DFT results

- monoclinic Bi$_3$SbSe$_3$Te$_3$ in Cm, #8, biaxially strained by +1% in the (001) plane: GFN1-xTB (tight binding) total energy per atom referenced to zero strain 0.893 meV/atom, average in-plane stress (σ$_{xx}$ + σ$_{yy}$)/2 (tensile > 0) 0.504 GPa
- cubic ordered PbTe$_{0.75}$Se$_{0.25}$ in Pm-3m, #221, uniaxially strained by +2% along [110]: GFN1-xTB (tight binding) total energy per atom referenced to zero strain 1.905 meV/atom, tension-positive uniaxial stress 1.098 GPa
- SnPb2Si3Ge6 in P31m, -2.4% biaxial strain in the (0001) plane: WC (remark: doubtful) total energy per atom referenced to zero strain 13.52 meV/atom
- tetragonal ordered HfGe$_{0.5}$Si$_{0.5}$O$_4$ in I-4, #82, biaxially strained by -1.2% in the (110) plane: MACE-MPA-0 (machine-learned potential) total energy per atom referenced to zero strain 3.467 meV/atom, average in-plane stress (σ$_{xx}$ + σ$_{yy}$)/2 (tensile > 0) -4.559 GPa
- trigonal Al$_3$P$_2$As in P3m1, #156, uniaxially strained by -0.75% along [0001]: SevenNet-0 (machine-learned potential) total energy per atom referenced to zero strain 0.453 meV/atom, tension-positive uniaxial stress -0.889 GPa
- orthorhombic TiTaNbCo$_9$ in Amm2, #38, uniaxially strained by -3% along [001]: PET-OMat-S (machine-learned potential) total energy per atom referenced to zero strain 10.90 meV/atom, tension-positive uniaxial stress -10.05 GPa
- monoclinic ordered ZnIn$_{0.5}$Al$_{1.5}$O$_4$ in Cm, #8, biaxially strained by -3% in the (100) plane: MACE-MPA-0 (machine-learned potential) total energy per atom referenced to zero strain 21.76 meV/atom, average in-plane stress (σ$_{xx}$ + σ$_{yy}$)/2 (tensile > 0) -11.41 GPa
- rhombohedral ordered Ta$_{0.75}$Nb$_{0.25}$Co$_2$ in R3m, #160, biaxially strained by -1.5% in the (0001) plane: PET-OMat-S (machine-learned potential) total energy per atom referenced to zero strain 8.058 meV/atom, average in-plane stress (σ$_{xx}$ + σ$_{yy}$)/2 (tensile > 0) -6.936 GPa
- AsBr2KSn2 in No. 187, +2.4% shear strain between [0001] and [11-20]: PBEsol total energy per atom referenced to zero strain 1.003 meV/atom, shear stress component 0.451 GPa
- antifluorite Na$_2$Te, ε = +2.4% along [111], all other strain components zero: PW91 total energy per atom referenced to zero strain 1.608 meV/atom, tension-positive uniaxial stress 0.788 GPa
- monoclinic ordered Sn$_{0.25}$Si$_{0.75}$O$_2$ in C2/m, #12, biaxially strained by +2% in the (010) plane: PBEsol total energy per atom referenced to zero strain 8.735 meV/atom, average in-plane stress (σ$_{xx}$ + σ$_{yy}$)/2 (tensile > 0) 7.925 GPa
- trigonal ordered Mg$_{0.25}$Cd$_{0.5}$Zn$_{0.25}$S in P3m1, #156, biaxially strained by +1% in the (0001) plane: PBEsol total energy per atom referenced to zero strain 1.265 meV/atom, average in-plane stress (σ$_{xx}$ + σ$_{yy}$)/2 (tensile > 0) 1.023 GPa
- orthorhombic SnSi$_5$Ge$_6$ in Pmm2, #25, uniaxially strained by +1.5% along [010]: LDA total energy per atom referenced to zero strain 2.134 meV/atom, tension-positive uniaxial stress 2.084 GPa
- SnSi4C5 in P3m1, +1.6% biaxial strain in the (0001) plane, other dimensions held: PBEsol total energy per atom referenced to zero strain 9.013 meV/atom, average in-plane stress (σ$_{xx}$ + σ$_{yy}$)/2 (tensile > 0) 7.745 GPa
- cubic Ba$_2$SrIrO$_6$ in Fm-3m, #225, uniaxially strained by -2% along [001]: PET-OMat-S (machine-learned potential) (remark: not the ground state) total energy per atom referenced to zero strain 4.346 meV/atom, tension-positive uniaxial stress -4.410 GPa
- orthorhombic PtCu$_4$ in Immm, #71, biaxially strained by +1.6% in the (001) plane: MACE-MPA-0 (machine-learned potential) total energy per atom referenced to zero strain 4.555 meV/atom, average in-plane stress (σ$_{xx}$ + σ$_{yy}$)/2 (tensile > 0) 3.504 GPa
- rock-salt ZnO in Fm-3m, +3% biaxial strain in the (001) plane: PBE total energy per atom referenced to zero strain 8.567 meV/atom, average in-plane stress (σ$_{xx}$ + σ$_{yy}$)/2 (tensile > 0) 4.265 GPa
- WNbCSi in R3m, +1.2% biaxial strain in the (0001) plane: MACE-MPA-0 (machine-learned potential) total energy per atom referenced to zero strain 2.562 meV/atom, average in-plane stress (σ$_{xx}$ + σ$_{yy}$)/2 (tensile > 0) 2.491 GPa
- trigonal ordered Na$_{0.75}$Li$_{0.25}$S in P3m1, #156, biaxially strained by +1% in the (0001) plane: PET-OMat-S (machine-learned potential) total energy per atom referenced to zero strain 0.937 meV/atom, average in-plane stress (σ$_{xx}$ + σ$_{yy}$)/2 (tensile > 0) 0.679 GPa
- LiLaBi2O7 in I-4m2, +3.6% shear strain between [100] and [001]: PET-MAD-S 1.6 (machine-learned potential) total energy per atom referenced to zero strain 1.565 meV/atom, shear stress component 0.967 GPa
- hexagonal SrLiSn in P6$_3$/mmc, #194, biaxially strained by +1% in the (0001) plane: LDA total energy per atom referenced to zero strain 1.453 meV/atom, average in-plane stress (σ$_{xx}$ + σ$_{yy}$)/2 (tensile > 0) 0.931 GPa
- monoclinic W$_2$MoSi$_6$ in C2/m, #12, biaxially strained by +0.5% in the (001) plane: MACE-MPA-0 (machine-learned potential) total energy per atom referenced to zero strain 1.257 meV/atom, average in-plane stress (σ$_{xx}$ + σ$_{yy}$)/2 (tensile > 0) 2.953 GPa
- SnSiO4 in Cmmm, -0.75% biaxial strain in the (010) plane: PW91 total energy per atom referenced to zero strain 2.489 meV/atom, average in-plane stress (σ$_{xx}$ + σ$_{yy}$)/2 (tensile > 0) -5.215 GPa
- monoclinic SnSiGeAs$_4$ in P2, #3, ε$_{biax}$ = -1.5% in the (001) plane, all other strains zero: SevenNet-l3i5+D3(BJ) (machine-learned potential) total energy per atom referenced to zero strain 4.029 meV/atom, average in-plane stress (σ$_{xx}$ + σ$_{yy}$)/2 (tensile > 0) -1.850 GPa
- trigonal In$_2$AlSb$_2$As in P3m1, #156, biaxially strained by -1.2% in the (0001) plane: PBEsol total energy per atom referenced to zero strain 3.411 meV/atom, average in-plane stress (σ$_{xx}$ + σ$_{yy}$)/2 (tensile > 0) -1.317 GPa
- CdO, free-standing 2D crystal, +1.2% equibiaxial in-plane strain: rSCAN (remark: doubtful) total energy per atom referenced to zero strain 6.659 meV/atom, mean in-plane stress (σ$_{xx}$ + σ$_{yy}$)/2 (negative in compression) 1.768 N/m
- rhombohedral ordered CdSe$_{0.5}$Te$_{0.5}$ in R3m, #160, biaxially strained by -2.4% in the (0001) plane: bond-order (force field) total energy per atom referenced to zero strain 7.732 meV/atom, average in-plane stress (σ$_{xx}$ + σ$_{yy}$)/2 (tensile > 0) -1.804 GPa
- tetragonal BaO2 in I4/mmm, +1% biaxial strain in the (110) plane: PBE total energy per atom referenced to zero strain 1.053 meV/atom, average in-plane stress (σ$_{xx}$ + σ$_{yy}$)/2 (tensile > 0) 1.214 GPa
- trigonal LaLuO$_3$ in P3m1, #156, ε$_{biax}$ = +2% in the (0001) plane, all other strains zero: PBEsol total energy per atom referenced to zero strain 12.08 meV/atom, average in-plane stress (σ$_{xx}$ + σ$_{yy}$)/2 (tensile > 0) 6.833 GPa
- orthorhombic PbSiGe$_6$ in Amm2, #38, uniaxially strained by -0.8% along [010]: PBE total energy per atom referenced to zero strain 0.467 meV/atom, tension-positive uniaxial stress -0.712 GPa
- rhombohedral NbMoCN in R3m, #160, biaxially strained by -2% in the (0001) plane: PET-OMat-S (machine-learned potential) total energy per atom referenced to zero strain 13.00 meV/atom, average in-plane stress (σ$_{xx}$ + σ$_{yy}$)/2 (tensile > 0) -9.673 GPa
- ordered TiSnS$_{3.5}$Se$_{0.5}$, free-standing 2D crystal, uniaxial Δa/a$_0$ = +0.8%, with a the shortest lattice vector: LDA (remark: doubtful) total energy per atom referenced to zero strain 0.230 meV/atom